Simulation summary

Formula & Case & Method & Remark & Result \\
\hline
clean (100)-oriented TiN surface & reaction MoO2Cl2 → MoO2Cl* + Cl* at a full inhibitor layer of butanoic acid (bound by nPrCOOH → C4H7O2* + ½ H2; 5.6 per nm²), 10 Pa gas pressure, 1.78 nm² cell & transition-state theory on optB88-vdW//r2SCAN+rVV10 & not checked against measurements; from a constrained structure, not a true saddle; its electronic state is in doubt; the adsorbed precursor is ionized, so this holds only at about one per cell; with estimated vibrations & E$_a$(from adsorbed state, 400 °C) in the Arrhenius rate law 3.20 eV; log10 of the rate constant from the adsorbed state in s⁻¹ at 400 °C -13.4 \\
amorphous HfO$_2$ surface bearing 6.7 OH groups per nm² & reaction Hf(NO3)4 → Hf(NO3)3* + NO3* at a full inhibitor layer of aniline (bound by aniline + OH* → C6H6N* + H2O; 4.2 per nm²), less one molecule per cell,, 1.19 nm² periodic slab model & optB88-vdW//r2SCAN+rVV10 & not checked against measurements; one patch of a glass that a learned potential made & final-state energy with products adsorbed, relative to reactants at infinite separation -0.72 eV \\
bare W(110) surface & dicarbonyl(methylcyclopentadienyl)(nitrosyl)molybdenum adsorbed on a full inhibitor layer of aniline (bound by aniline → C6H6N* + ½ H2; 2.7 per nm²), 10 Pa gas pressure, 1.48 nm² cell & transition-state theory on optB88-vdW//r2SCAN+rVV10 & not checked against measurements; with estimated vibrations & log10(θ) at adsorption-desorption equilibrium for the intact molecule, 250 °C, reactions ignored -5.4 \\
amorphous SiO$_2$ surface bearing 4.1 OH groups per nm² & reaction O-H* + Ru(EtCp)2 → O-Ru(EtCp)* + EtCpH (Ru(EtCp)2 = bis(ethylcyclopentadienyl)ruthenium) at a full inhibitor layer of acetylacetone (enol) (bound by Hacac → C5H7O2* + H*; 0.7 per nm²), 10 Pa gas pressure, 1.45 nm² cell & transition-state theory on optB88-vdW//r2SCAN+rVV10 & not checked against measurements; one patch of a glass that a learned potential made; the slab has a lower form; with estimated vibrations & log10(k$_{des}$/s⁻¹) of the gaseous product at 250 °C 0.4; log10 of the reaction probability at 250 °C -13.8 \\
bare Cu(111) & reaction SiMe2Cl2 → SiC2H6Cl* + Cl* (SiMe2Cl2 = dichlorodimethylsilane), 0.88 nm² cell, gas at 10 Pa & transition-state theory on optB88-vdW//r2SCAN+rVV10 & r2SCAN+rVV10 missed its lab check on sticking probabilities & E$_a$(from adsorbed state, 250 °C) in the Arrhenius rate law 0.95 eV; log10 of the rate constant from the adsorbed state in s⁻¹ at 250 °C 3.3; log10 of the backward rate constant (s⁻¹) at 250 °C 1.3; base-10 logarithm of the per-site forward rate in s⁻¹ at 250 °C, assuming no reverse reaction -4.3 \\